With DFT-r2SCAN, we obtain for tetragonal Mg2TiAl5 intermetallic (space group I4/mmm) a per-atom electron population of the occupied Ti(3d) states of 3.1, a centroid of the occupied Ti 3d PDOS (EF = 0) of -1.83 eV, a per-atom electron population of the occupied Al(3p) states of 2.5 and a centroid of the occupied Al 3p PDOS (EF = 0) of -3.65 eV.
With DFT-r2SCAN, we obtain for V4CoIr4 (space group I4/mmm) a per-atom electron population of the occupied V(3d) states of 3.9, a centroid of the occupied V 3d PDOS (EF = 0) of -2.27 eV, a per-atom electron population of the occupied Co(3d) states of 7.9, a centroid of the occupied Co 3d PDOS (EF = 0) of -1.88 eV, a per-atom electron population of the occupied Ir(5d) states of 7.9 and a centroid of the occupied Ir 5d PDOS (EF = 0) of -4.02 eV.
With DFT-r2SCAN, we obtain for hexagonal HoPdIn intermetallic (space group P-62m) a per-atom electron population of the occupied Ho(5d) states of 2.0, a centroid of the occupied Ho 5d PDOS (EF = 0) of -2.33 eV, a per-atom electron population of the occupied Pd(4d) states of 9.3, a centroid of the occupied Pd 4d PDOS (EF = 0) of -3.38 eV, a per-atom electron population of the occupied In(5s) states of 1.1 and a centroid of the occupied In 5s PDOS (EF = 0) of -5.86 eV.
Calculations on tetragonal yttrium silver antimonide (YAgSb2) (space group P4/nmm) with DFT-r2SCAN yield a per-atom electron population of the occupied Sb(5p) states of 3.7 and a centroid of the occupied Sb 5p PDOS (EF = 0) of -2.83 eV.